non-polar orthorhombic (Pbcn) HfO2 with N on 3.12% of the anion sites and F on 3.12% of the anion sites, supercell of Hf32O60N2F2, σ_ij = 0 for all components
functional: r²SCAN+rVV10
effective coordination of F atoms: 2.9
mean bond length around F: 2.255 angstrom